{"formula": "cadmium metavanadate(010) surface", "sg": "C2/m, #12", "case": "7.2 Å thin film", "xc": "PBE+D2", "calculated lowest direct bandgap [eV]": 2.828}
{"formula": "ordered ZnS₀.₈₇₅Te₀.₁₂₅", "sg": "P3m1, #156", "case": "gallium-for-zinc substitution (GaZn) (site 6 of 8), with 4.17% gallium", "xc": "DFT-PBEsol", "lattice parameter a [angstrom]": 3.865, "unit-cell parameter c [angstrom]": 25.24, "⟨d⟩ from the doped site to its 4 NNs [angstrom]": 2.456, "atomic volume change ΔΩ/Ω0 [%]": 0.878}
{"formula": "Ti₂GeO₆", "sg": "C2, #5", "xc": "LAK", "remark": "doubtful: it includes the strain energy of another functional's geometry", "ΔH_mix relative to GeO₂ (P3121) and TiO₂ (P3121) [meV/atom]": 1.926}
{"formula": "InGaSSe", "case": "Te substituting for Se in a sheet, 1 in 9", "xc": "BLYP", "remark": "doubtful", "electron affinity [eV]": 4.6}
{"formula": "Zr₄Al₃", "sg": "Cmmm, #65", "case": "neutral zirconium-on-aluminum antisite defect (ZrAl), 28-atom supercell", "xc": "DFT-PBE", "density of electronic states g(E) within roughly 0.4 eV on either side of the Fermi level [states/eV per atom]": 0.767}
{"formula": "CaHgF₂I₂(112̄0) surface", "sg": "R3̄m, #166", "case": "5.9 Å thin film", "xc": "PET-MAD-S 1.6 (machine-learned potential)", "surface formation energy [J/m2]": 0.1}
{"formula": "wurtzite gallium(III) phosphide(112̄0) surface", "sg": "P6₃mc, #186", "case": "11.6 Å thin film", "measured": "GaP (F-43m): ionisation energy 6 eV (approximate)", "xc": "revPBE", "VBM depth below vacuum [eV]": 5.4}
{"formula": "InGa2P2As", "sg": "Imm2", "case": "(100) surface, 6.1 Å film", "xc": "DFT-PBEsol", "remark": "doubtful: it includes the strain energy of another functional's geometry", "surface formation energy [J/m2]": 0.8}